Relaxed structures from a DFT study of these cases:
- the reaction Hf* + F* + H2O(g) → Hf(OH)* + HF(g) at a top Hf atom (originally bonded to 6 F; already out on the surface, 6.3 Å from its lattice site) on fluorinated monoclinic HfO2(-111), with 18.3 F per nm²
- the reaction Hf(OH)* + 3 F* → Hf vacancy + HfF3(OH)(g) at a top Hf atom (originally bonded to 6 F; already out on the surface, 6.3 Å from its lattice site) on fluorinated monoclinic HfO2(-111), with 18.3 F per nm²
- the reaction Hf* + 4 F* → Hf vacancy + HfF4(g) at a top Hf atom (originally bonded to 6 F; already out on the surface, 6.3 Å from its lattice site) on fluorinated monoclinic HfO2(-111), with 18.3 F per nm²
- the reaction Hf* + 4 F* + H2O(g) → Hf vacancy + HfF3(OH)(g) + HF(g) at a top Hf atom (originally bonded to 6 F; already out on the surface, 6.3 Å from its lattice site) on fluorinated monoclinic HfO2(-111), with 18.3 F per nm²
- a top Hf atom (originally bonded to 6 F; already out on the surface, 6.3 Å from its lattice site) carrying 1 OH (the surface has 1 F fewer) on fluorinated monoclinic HfO2(-111), with 18.3 F per nm²

They can include metastable forms and reference structures, such as a clean host or a free molecule. Learned potentials proposed many of the starting structures, and made any amorphous part.

A slab (F47HHf36O49), relaxed in r2SCAN+rVV10 with the first 48 atoms held:
133
Lattice="11.8704 0 0 -4.9449 11.0328 0 0 0 30" pbc="T T F"
F 9.338 1.95 6.002
F 3.736 5.632 6
F -1.868 9.308 6
F 6.496 1.331 6.55
F 0.893 5.012 6.549
F 7.156 8.689 6.55
F 2.478 2.904 6.79
F 8.741 6.584 6.793
F 3.136 10.257 6.793
F -0.059 2.375 6.91
F 6.208 6.051 6.912
F 0.603 9.726 6.913
F 7.902 3.656 7.112
F 2.297 7.333 7.113
F -3.308 11.009 7.113
F 10.588 0.273 7.436
F 4.982 3.952 7.436
F -0.624 7.63 7.437
O 4.238 0.622 7.831
Hf 9.644 2.478 7.787
O -1.368 4.301 7.831
Hf 4.039 6.155 7.787
O 4.898 7.978 7.832
Hf -1.566 9.832 7.787
Hf 6.326 0.195 8.047
Hf 0.721 3.875 8.045
Hf 6.986 7.552 8.046
Hf 3.796 2.488 8.232
Hf -1.809 6.166 8.234
Hf 4.457 9.844 8.233
F 8.348 0.873 8.5
F 2.743 4.551 8.499
F -2.862 8.229 8.502
Hf 0.484 0.349 8.714
Hf 6.749 4.027 8.713
Hf 1.143 7.705 8.713
F 1.806 2.053 8.871
O 5.873 2.157 8.941
F 8.072 5.729 8.873
O 0.267 5.835 8.941
F 2.467 9.407 8.875
O 6.533 9.512 8.942
O -0.677 2.062 9.205
O 5.588 5.74 9.205
O -0.017 9.419 9.206
O 8.494 3.226 9.455
O 2.889 6.904 9.455
O -2.716 10.583 9.456
O 3.809 2.912 10.171
O -1.793 6.591 10.171
O 4.471 10.269 10.172
O 6.601 0.201 10.479
O 0.996 3.877 10.478
O 7.261 7.556 10.48
O 0.212 0.253 10.815
O 6.476 3.929 10.815
O 0.871 7.607 10.816
Hf 5.503 1.972 11.088
Hf -0.101 5.649 11.089
Hf 6.163 9.328 11.09
O 4.212 0.419 11.273
Hf -0.293 2.311 11.295
O -1.395 4.096 11.265
Hf 5.976 5.988 11.305
O 4.872 7.774 11.271
Hf 0.368 9.664 11.299
O 9.63 1.685 11.536
Hf 8.527 3.473 11.51
O 4.029 5.361 11.539
Hf 2.926 7.147 11.512
O -1.579 9.038 11.539
Hf -2.681 10.826 11.514
Hf 8.343 0.131 11.715
Hf 2.738 3.809 11.716
Hf -2.869 7.484 11.713
O 1.761 1.852 11.994
O 8.027 5.527 11.992
O 2.421 9.205 11.99
O 7.243 1.904 12.332
O 1.642 5.58 12.326
O -3.968 9.263 12.33
O 4.433 2.865 12.637
O -1.178 6.525 12.639
O 5.092 10.222 12.639
O -0.264 2.559 13.35
O 6.009 6.238 13.361
O 0.394 9.898 13.356
O 2.647 0.043 13.608
O 8.916 3.724 13.604
O 3.315 7.401 13.607
O -3.234 7.307 13.842
F 0.167 0.06 13.941
O 2.37 3.623 13.861
F 6.439 3.731 13.947
F 0.84 7.399 13.943
O 3.025 10.975 13.856
Hf 1.489 1.76 14.091
Hf 7.773 5.437 14.105
Hf 2.152 9.108 14.089
F 5.495 1.211 14.308
F -0.08 4.892 14.314
F 6.158 8.582 14.314
Hf 4.445 3.288 14.572
Hf -1.164 6.965 14.575
Hf 5.1 10.65 14.574
Hf 7.514 1.893 14.758
Hf 1.924 5.583 14.767
Hf -3.69 9.261 14.755
O 9.608 1.491 14.954
Hf -1.415 3.326 15.012
O 4.007 5.156 14.973
Hf 4.862 6.981 15.03
O -1.608 8.833 14.989
Hf -0.751 10.654 15.034
F 3.253 1.826 15.373
F 3.913 9.187 15.375
O -2.362 5.512 15.455
F 0.339 2.166 15.692
F 6.597 5.789 15.703
F 0.999 9.48 15.694
F 8.282 3.369 15.922
F 2.712 7.075 15.91
F -2.914 10.757 15.904
F 5.76 2.849 16.016
F 0.168 6.549 16.023
F 6.423 10.232 16.016
F 7.359 0.742 16.249
F 8.005 8.111 16.249
F 1.754 4.445 16.266
H -2.37 5.365 16.417
F 4.501 0.144 16.82
F 5.181 7.513 16.814
F -1.164 3.799 16.851

A slab (F47HHf36O49), relaxed in r2SCAN+rVV10 with the first 48 atoms held:
133
Lattice="11.8704 0 0 -4.9449 11.0328 0 0 0 30" pbc="T T F"
F 9.338 1.95 6.002
F 3.736 5.632 6
F -1.868 9.308 6
F 6.496 1.331 6.55
F 0.893 5.012 6.549
F 7.156 8.689 6.55
F 2.478 2.904 6.79
F 8.741 6.584 6.793
F 3.136 10.257 6.793
F -0.059 2.375 6.91
F 6.208 6.051 6.912
F 0.603 9.726 6.913
F 7.902 3.656 7.112
F 2.297 7.333 7.113
F -3.308 11.009 7.113
F 10.588 0.273 7.436
F 4.982 3.952 7.436
F -0.624 7.63 7.437
O 4.238 0.622 7.831
Hf 9.644 2.478 7.787
O -1.368 4.301 7.831
Hf 4.039 6.155 7.787
O 4.898 7.978 7.832
Hf -1.566 9.832 7.787
Hf 6.326 0.195 8.047
Hf 0.721 3.875 8.045
Hf 6.986 7.552 8.046
Hf 3.796 2.488 8.232
Hf -1.809 6.166 8.234
Hf 4.457 9.844 8.233
F 8.348 0.873 8.5
F 2.743 4.551 8.499
F -2.862 8.229 8.502
Hf 0.484 0.349 8.714
Hf 6.749 4.027 8.713
Hf 1.143 7.705 8.713
F 1.806 2.053 8.871
O 5.873 2.157 8.941
F 8.072 5.729 8.873
O 0.267 5.835 8.941
F 2.467 9.407 8.875
O 6.533 9.512 8.942
O -0.677 2.062 9.205
O 5.588 5.74 9.205
O -0.017 9.419 9.206
O 8.494 3.226 9.455
O 2.889 6.904 9.455
O -2.716 10.583 9.456
O 3.811 2.915 10.169
O -1.795 6.59 10.172
O 4.47 10.265 10.172
O 6.6 0.2 10.478
O 0.994 3.882 10.476
O 7.261 7.557 10.48
O 0.21 0.249 10.817
O 6.477 3.928 10.816
O 0.871 7.606 10.815
Hf 5.503 1.972 11.087
Hf -0.102 5.649 11.087
Hf 6.164 9.327 11.09
O 4.211 0.419 11.269
Hf -0.294 2.309 11.299
O -1.393 4.095 11.274
Hf 5.974 5.988 11.299
O 4.871 7.774 11.273
Hf 0.367 9.665 11.297
O 9.627 1.682 11.53
Hf 8.53 3.469 11.516
O 4.026 5.361 11.537
Hf 2.925 7.146 11.512
O -1.579 9.039 11.537
Hf -2.68 10.828 11.514
Hf 8.342 0.129 11.716
Hf 2.736 3.807 11.712
Hf -2.868 7.485 11.718
O 1.76 1.855 11.976
O 8.026 5.529 11.99
O 2.422 9.204 11.99
O 7.24 1.901 12.333
O 1.637 5.581 12.332
O -3.964 9.256 12.334
O 4.427 2.862 12.634
O -1.172 6.539 12.639
O 5.092 10.221 12.64
O -0.277 2.526 13.359
O 6.005 6.23 13.355
O 0.399 9.905 13.354
O 2.653 0.048 13.61
O 8.909 3.718 13.602
O 3.306 7.393 13.608
F 0.175 0.038 13.945
O 2.366 3.628 13.858
F 6.427 3.731 13.936
O -3.236 7.293 13.862
F 0.831 7.405 13.941
O 3.024 10.976 13.856
Hf 1.481 1.761 14.089
Hf 7.758 5.426 14.089
Hf 2.153 9.113 14.088
F 5.487 1.219 14.312
F -0.105 4.89 14.324
F 6.161 8.574 14.319
Hf 4.436 3.287 14.569
Hf -1.161 6.961 14.573
Hf 5.104 10.653 14.575
Hf 7.515 1.908 14.751
Hf 1.922 5.587 14.753
Hf -3.687 9.254 14.758
O 9.589 1.484 14.972
O 4.006 5.158 14.969
Hf 4.861 6.982 15.034
O -1.599 8.83 14.965
Hf -0.749 10.656 15.032
Hf -1.405 3.303 15.064
F 3.243 1.835 15.386
F -2.347 5.499 15.379
F 3.918 9.184 15.37
O 0.34 2.198 15.721
F 6.606 5.807 15.694
F 1 9.482 15.693
F 8.29 3.407 15.9
F 2.706 7.077 15.906
F -2.896 10.735 15.917
F 5.756 2.871 16.013
F 0.165 6.543 16.017
F 6.418 10.228 16.024
F 7.343 0.764 16.248
F 1.776 4.464 16.281
F 8.015 8.116 16.257
H 0.592 2.375 16.635
F 4.5 0.148 16.82
F 5.167 7.503 16.822
F -1.153 3.818 16.881

A slab (F47HHf36O49), relaxed in r2SCAN+rVV10 with the first 48 atoms held:
133
Lattice="11.8704 0 0 -4.9449 11.0328 0 0 0 30" pbc="T T F"
F 9.338 1.95 6.002
F 3.736 5.632 6
F -1.868 9.308 6
F 6.496 1.331 6.55
F 0.893 5.012 6.549
F 7.156 8.689 6.55
F 2.478 2.904 6.79
F 8.741 6.584 6.793
F 3.136 10.257 6.793
F -0.059 2.375 6.91
F 6.208 6.051 6.912
F 0.603 9.726 6.913
F 7.902 3.656 7.112
F 2.297 7.333 7.113
F -3.308 11.009 7.113
F 10.588 0.273 7.436
F 4.982 3.952 7.436
F -0.624 7.63 7.437
O 4.238 0.622 7.831
Hf 9.644 2.478 7.787
O -1.368 4.301 7.831
Hf 4.039 6.155 7.787
O 4.898 7.978 7.832
Hf -1.566 9.832 7.787
Hf 6.326 0.195 8.047
Hf 0.721 3.875 8.045
Hf 6.986 7.552 8.046
Hf 3.796 2.488 8.232
Hf -1.809 6.166 8.234
Hf 4.457 9.844 8.233
F 8.348 0.873 8.5
F 2.743 4.551 8.499
F -2.862 8.229 8.502
Hf 0.484 0.349 8.714
Hf 6.749 4.027 8.713
Hf 1.143 7.705 8.713
F 1.806 2.053 8.871
O 5.873 2.157 8.941
F 8.072 5.729 8.873
O 0.267 5.835 8.941
F 2.467 9.407 8.875
O 6.533 9.512 8.942
O -0.677 2.062 9.205
O 5.588 5.74 9.205
O -0.017 9.419 9.206
O 8.494 3.226 9.455
O 2.889 6.904 9.455
O -2.716 10.583 9.456
O 3.809 2.923 10.169
O -1.797 6.589 10.174
O 4.474 10.261 10.169
O 6.598 0.208 10.476
O 0.998 3.884 10.486
O 7.269 7.543 10.492
O 0.211 0.248 10.818
O 6.479 3.932 10.817
O 0.872 7.61 10.815
Hf 5.483 1.979 11.095
Hf -0.095 5.653 11.085
Hf 6.174 9.32 11.09
O 4.202 0.418 11.247
Hf -0.294 2.313 11.301
O -1.394 4.101 11.264
Hf 5.981 5.981 11.321
O 4.881 7.77 11.269
Hf 0.365 9.671 11.301
O 9.624 1.683 11.53
Hf 8.534 3.482 11.495
O 4.031 5.367 11.549
Hf 2.93 7.156 11.514
Hf -2.681 10.823 11.517
O -1.576 9.034 11.56
Hf 8.346 0.12 11.692
Hf 2.745 3.81 11.727
Hf -2.871 7.468 11.735
O 1.754 1.855 11.984
O 8.036 5.511 12.033
O 2.413 9.217 11.984
O 7.236 1.903 12.33
O 1.643 5.594 12.342
O -3.963 9.248 12.342
O 4.414 2.847 12.645
O -1.166 6.537 12.632
O 5.101 10.216 12.628
O -0.277 2.552 13.349
O 6.022 6.214 13.381
O 0.425 9.99 13.356
O 2.653 0.064 13.598
O 8.902 3.655 13.592
O 3.333 7.454 13.586
O 3.058 10.985 13.846
F 0.178 0.052 13.934
O 2.342 3.632 13.866
O -3.233 7.279 13.887
F 0.826 7.456 13.906
F 6.38 3.716 13.979
Hf 1.476 1.765 14.078
Hf 2.159 9.135 14.096
Hf 7.753 5.382 14.169
F -0.108 4.893 14.32
F 6.165 8.582 14.316
F 5.509 1.326 14.431
Hf 7.604 1.944 14.587
Hf 4.385 3.323 14.621
Hf -1.156 7.005 14.55
Hf 5.124 10.652 14.563
Hf 1.897 5.612 14.751
Hf -3.678 9.258 14.762
O 3.955 5.22 14.931
O -1.587 8.873 14.944
O 9.643 1.489 14.975
Hf 4.85 7.01 15.027
Hf -0.744 10.709 15.039
Hf -1.412 3.329 15.07
F 3.211 1.818 15.379
F -2.279 5.523 15.37
F 3.921 9.22 15.386
F 0.343 2.183 15.696
F 6.591 5.871 15.733
F 1.017 9.547 15.697
O 8.212 3.573 15.792
F 2.651 7.156 15.857
F -2.916 10.758 15.899
F 0.168 6.574 15.992
F 6.435 10.227 16.013
F 7.315 1.005 16.216
F 5.441 3.149 16.228
F 1.746 4.482 16.26
F 8.041 8.131 16.272
H 7.992 3.581 16.734
F 5.098 7.507 16.832
F 4.46 0.129 16.85
F -1.197 3.746 16.904

A slab (F47HHf36O49), relaxed in r2SCAN+rVV10 with the first 48 atoms held:
133
Lattice="11.8704 0 0 -4.9449 11.0328 0 0 0 30" pbc="T T F"
F 9.338 1.95 6.002
F 3.736 5.632 6
F -1.868 9.308 6
F 6.496 1.331 6.55
F 0.893 5.012 6.549
F 7.156 8.689 6.55
F 2.478 2.904 6.79
F 8.741 6.584 6.793
F 3.136 10.257 6.793
F -0.059 2.375 6.91
F 6.208 6.051 6.912
F 0.603 9.726 6.913
F 7.902 3.656 7.112
F 2.297 7.333 7.113
F -3.308 11.009 7.113
F 10.588 0.273 7.436
F 4.982 3.952 7.436
F -0.624 7.63 7.437
O 4.238 0.622 7.831
Hf 9.644 2.478 7.787
O -1.368 4.301 7.831
Hf 4.039 6.155 7.787
O 4.898 7.978 7.832
Hf -1.566 9.832 7.787
Hf 6.326 0.195 8.047
Hf 0.721 3.875 8.045
Hf 6.986 7.552 8.046
Hf 3.796 2.488 8.232
Hf -1.809 6.166 8.234
Hf 4.457 9.844 8.233
F 8.348 0.873 8.5
F 2.743 4.551 8.499
F -2.862 8.229 8.502
Hf 0.484 0.349 8.714
Hf 6.749 4.027 8.713
Hf 1.143 7.705 8.713
F 1.806 2.053 8.871
O 5.873 2.157 8.941
F 8.072 5.729 8.873
O 0.267 5.835 8.941
F 2.467 9.407 8.875
O 6.533 9.512 8.942
O -0.677 2.062 9.205
O 5.588 5.74 9.205
O -0.017 9.419 9.206
O 8.494 3.226 9.455
O 2.889 6.904 9.455
O -2.716 10.583 9.456
O 3.782 2.901 10.19
O -1.793 6.563 10.175
O 4.476 10.29 10.165
O 6.58 0.204 10.475
O 1.005 3.86 10.525
O 7.274 7.561 10.473
O 0.216 0.258 10.799
O 6.479 3.94 10.815
O 0.871 7.606 10.824
Hf 5.461 2.001 11.115
Hf -0.077 5.648 11.119
Hf 6.151 9.317 11.073
Hf -0.282 2.303 11.243
O 4.872 7.778 11.208
O 4.195 0.416 11.3
O -1.369 4.079 11.336
Hf 5.966 5.986 11.297
Hf 0.369 9.673 11.308
Hf 8.537 3.497 11.524
O 4.021 5.358 11.519
Hf 2.929 7.141 11.516
O -1.59 9.033 11.543
Hf -2.675 10.826 11.486
O 9.646 1.693 11.567
Hf 8.34 0.123 11.699
Hf -2.864 7.453 11.71
Hf 2.776 3.787 11.832
O 8.022 5.542 12.003
O 2.413 9.241 11.972
O 1.756 1.81 12.052
O 7.228 1.9 12.281
O -4.002 9.27 12.338
O 1.664 5.585 12.354
O -1.194 6.537 12.625
O 5.147 10.243 12.626
O 4.471 2.877 12.698
O 5.948 6.229 13.34
F -0.246 2.399 13.357
O 0.441 9.978 13.374
O 3.416 7.54 13.513
O 8.69 3.653 13.614
O -2.37 10.874 13.624
O -3.255 7.325 13.869
O 3.094 11.024 13.887
O 2.279 3.578 13.963
F 0.803 7.431 13.952
Hf 7.64 5.373 14.116
Hf 2.178 9.084 14.087
Hf 1.496 1.621 14.172
F -0.117 4.949 14.269
Hf 7.683 2.088 14.468
F 6.146 8.681 14.455
Hf -3.517 9.3 14.491
O 0.197 0.029 14.575
F 5.711 1.275 14.605
O 6.443 3.761 14.623
Hf -1.226 6.808 14.597
Hf 5.132 10.652 14.568
F 9.751 1.576 14.817
Hf 4.493 3.38 14.783
Hf 1.778 5.513 14.837
O 3.883 5.264 14.922
F 3.416 1.599 15.031
Hf 4.8 7.04 15.04
O -1.537 8.768 15.029
Hf -0.615 10.628 15.103
F 3.907 9.196 15.373
F 9.321 5.527 15.454
F 6.688 6.251 15.703
F 2.54 7.211 15.736
F 1.119 9.564 15.737
F -2.643 10.771 16.03
F 0.108 6.51 16.068
O 0.957 1.944 16.166
F 7.71 1.865 16.347
F 1.671 4.46 16.429
F 7.606 9.105 16.377
H 1.059 2.814 16.596
F 5.549 10.646 16.633
F 4.572 3.133 16.659
F 4.644 0.154 16.878
F 4.868 7.401 16.9
Hf 0.516 0.162 17.224
F -0.364 1.314 18.423
F -3.39 10.483 18.608

A slab (F47HHf36O49), relaxed in r2SCAN+rVV10 with the first 48 atoms held:
133
Lattice="11.8704 0 0 -4.9449 11.0328 0 0 0 30" pbc="T T F"
F 9.338 1.95 6.002
F 3.736 5.632 6
F -1.868 9.308 6
F 6.496 1.331 6.55
F 0.893 5.012 6.549
F 7.156 8.689 6.55
F 2.478 2.904 6.79
F 8.741 6.584 6.793
F 3.136 10.257 6.793
F -0.059 2.375 6.91
F 6.208 6.051 6.912
F 0.603 9.726 6.913
F 7.902 3.656 7.112
F 2.297 7.333 7.113
F -3.308 11.009 7.113
F 10.588 0.273 7.436
F 4.982 3.952 7.436
F -0.624 7.63 7.437
O 4.238 0.622 7.831
Hf 9.644 2.478 7.787
O -1.368 4.301 7.831
Hf 4.039 6.155 7.787
O 4.898 7.978 7.832
Hf -1.566 9.832 7.787
Hf 6.326 0.195 8.047
Hf 0.721 3.875 8.045
Hf 6.986 7.552 8.046
Hf 3.796 2.488 8.232
Hf -1.809 6.166 8.234
Hf 4.457 9.844 8.233
F 8.348 0.873 8.5
F 2.743 4.551 8.499
F -2.862 8.229 8.502
Hf 0.484 0.349 8.714
Hf 6.749 4.027 8.713
Hf 1.143 7.705 8.713
F 1.806 2.053 8.871
O 5.873 2.157 8.941
F 8.072 5.729 8.873
O 0.267 5.835 8.941
F 2.467 9.407 8.875
O 6.533 9.512 8.942
O -0.677 2.062 9.205
O 5.588 5.74 9.205
O -0.017 9.419 9.206
O 8.494 3.226 9.455
O 2.889 6.904 9.455
O -2.716 10.583 9.456
O 3.791 2.898 10.187
O -1.786 6.571 10.186
O 4.484 10.309 10.154
O 6.598 0.194 10.478
O 1.017 3.875 10.538
O 7.259 7.558 10.481
O 0.216 0.268 10.805
O 6.475 3.945 10.818
O 0.88 7.607 10.824
Hf 5.483 1.985 11.107
Hf -0.106 5.652 11.12
Hf 6.153 9.333 11.095
O 4.847 7.782 11.204
O 4.208 0.411 11.268
Hf -0.27 2.303 11.266
O -1.378 4.09 11.294
Hf 5.964 6 11.301
Hf 0.369 9.676 11.3
Hf 8.539 3.511 11.521
Hf 2.935 7.164 11.482
O -1.571 9.03 11.537
Hf -2.678 10.83 11.511
O 9.671 1.701 11.614
O 4 5.364 11.557
Hf 8.374 0.117 11.702
Hf -2.864 7.475 11.725
Hf 2.794 3.743 11.808
O 8.018 5.558 11.983
O 2.432 9.228 11.995
O 1.759 1.817 12.083
O 7.24 1.902 12.279
O -3.974 9.267 12.298
O 1.625 5.6 12.388
O 5.063 10.15 12.616
O 4.483 2.841 12.686
O -1.134 6.528 12.702
F -0.142 2.673 13.332
O 5.964 6.351 13.325
O 0.432 9.936 13.372
O 8.687 3.703 13.587
O 3.203 7.376 13.591
O -2.264 10.941 13.598
O -3.221 7.36 13.839
O 8.027 0.016 13.894
O 2.386 3.641 13.952
O 0.154 0.108 14.101
Hf 7.611 5.406 14.086
Hf 2.166 9.167 14.09
Hf 1.478 1.612 14.223
Hf 7.685 2.114 14.433
F 0.743 7.425 14.381
Hf 2.101 5.678 14.48
F 6.175 8.744 14.513
F 5.643 1.302 14.611
F 9.759 1.688 14.645
O 6.447 3.765 14.56
F -0.017 5.025 14.629
Hf -3.582 9.376 14.561
Hf 5.173 10.761 14.599
Hf -1.318 6.902 14.663
Hf 4.508 3.358 14.78
O 4.055 5.292 14.915
O -1.522 8.837 15.038
Hf -0.685 10.686 15.091
F 3.334 1.673 15.208
Hf 4.86 7.127 15.164
F 3.946 9.178 15.305
F 9.224 5.549 15.419
F 6.637 6.182 15.721
F 1.169 9.756 15.734
F 2.68 7.14 15.881
F -2.998 10.93 15.852
O 0.552 2.376 16.002
F 7.957 8.527 16.233
F 7.702 1.695 16.281
F 1.751 4.804 16.331
F 5.783 10.843 16.425
H 0.189 1.612 16.491
F -0.596 6.252 16.595
F 4.703 3.182 16.659
F 9.932 3.468 16.73
Hf -0.195 4.195 16.779
F -0.598 11.006 16.944
F 4.996 7.502 16.998
F 0.17 4.067 18.599

A slab (F47HHf36O49), relaxed in r2SCAN+rVV10 with the first 48 atoms held:
133
Lattice="11.8704 0 0 -4.9449 11.0328 0 0 0 30" pbc="T T F"
F 9.338 1.95 6.002
F 3.736 5.632 6
F -1.868 9.308 6
F 6.496 1.331 6.55
F 0.893 5.012 6.549
F 7.156 8.689 6.55
F 2.478 2.904 6.79
F 8.741 6.584 6.793
F 3.136 10.257 6.793
F -0.059 2.375 6.91
F 6.208 6.051 6.912
F 0.603 9.726 6.913
F 7.902 3.656 7.112
F 2.297 7.333 7.113
F -3.308 11.009 7.113
F 10.588 0.273 7.436
F 4.982 3.952 7.436
F -0.624 7.63 7.437
O 4.238 0.622 7.831
Hf 9.644 2.478 7.787
O -1.368 4.301 7.831
Hf 4.039 6.155 7.787
O 4.898 7.978 7.832
Hf -1.566 9.832 7.787
Hf 6.326 0.195 8.047
Hf 0.721 3.875 8.045
Hf 6.986 7.552 8.046
Hf 3.796 2.488 8.232
Hf -1.809 6.166 8.234
Hf 4.457 9.844 8.233
F 8.348 0.873 8.5
F 2.743 4.551 8.499
F -2.862 8.229 8.502
Hf 0.484 0.349 8.714
Hf 6.749 4.027 8.713
Hf 1.143 7.705 8.713
F 1.806 2.053 8.871
O 5.873 2.157 8.941
F 8.072 5.729 8.873
O 0.267 5.835 8.941
F 2.467 9.407 8.875
O 6.533 9.512 8.942
O -0.677 2.062 9.205
O 5.588 5.74 9.205
O -0.017 9.419 9.206
O 8.494 3.226 9.455
O 2.889 6.904 9.455
O -2.716 10.583 9.456
O 3.787 2.894 10.178
O -1.813 6.575 10.173
O 4.48 10.276 10.177
O 6.598 0.196 10.466
O 0.967 3.81 10.467
O 7.284 7.562 10.509
O 0.225 0.26 10.809
O 6.486 3.932 10.807
O 0.854 7.637 10.808
Hf 5.5 1.968 11.048
Hf -0.097 5.641 11.083
Hf 6.157 9.318 11.101
Hf -0.298 2.291 11.248
O 4.889 7.765 11.242
O 4.199 0.433 11.278
O -1.387 4.069 11.337
Hf 5.965 5.982 11.301
Hf 0.366 9.67 11.316
Hf 8.53 3.492 11.53
O 4.038 5.348 11.513
Hf 2.913 7.131 11.513
Hf -2.669 10.839 11.51
O 9.629 1.686 11.575
O -1.586 9.044 11.567
Hf 8.357 0.101 11.726
Hf -2.857 7.457 11.747
Hf 2.723 3.832 11.758
O 8.001 5.534 12.039
O 2.414 9.223 11.983
O 1.738 1.834 12.104
O 1.656 5.588 12.118
O 7.208 1.888 12.299
O -3.97 9.287 12.368
O 4.52 2.92 12.618
O -1.181 6.501 12.628
O 5.136 10.216 12.654
F -0.276 2.442 13.354
O 5.882 6.105 13.392
O 0.445 10.028 13.37
O 3.42 7.485 13.54
O 8.678 3.628 13.635
O -2.281 10.973 13.648
O 2.421 3.643 13.881
O -3.238 7.302 13.878
O 3.104 11.023 13.9
F 0.794 7.491 14.001
Hf 2.154 9.064 14.071
Hf 1.453 1.659 14.197
Hf 7.664 5.366 14.152
F 0.087 4.975 14.264
O 0.207 0.051 14.448
Hf 7.705 2.042 14.473
Hf 4.524 3.252 14.521
F 6.126 8.632 14.478
Hf -3.504 9.318 14.543
F 5.598 1.319 14.572
Hf -1.117 6.766 14.59
Hf 5.171 10.608 14.637
O 6.447 3.708 14.713
F 9.744 1.536 14.935
Hf 4.721 6.881 15.014
O -1.484 8.712 14.991
Hf -0.667 10.589 15.132
F 3.327 1.774 15.331
O 3.959 5.022 15.273
F 9.39 5.488 15.432
F 3.809 9.155 15.371
Hf 1.773 5.018 15.493
F 0.932 2.903 15.71
F 6.656 6.184 15.731
F 1.101 9.532 15.741
F 2.582 6.926 15.819
F -2.656 10.639 15.984
F 0.144 6.288 16.189
F 7.582 1.744 16.345
F 7.763 8.579 16.324
F 5.69 10.276 16.579
F 4.686 0.235 16.855
O 5.004 7.56 16.948
F 2.06 4.533 17.272
H 4.178 7.747 17.417
Hf 6.471 8.826 18.07
F -4.309 10.273 18.621
F 7.363 7.346 18.831
F 4.951 9.076 19.181
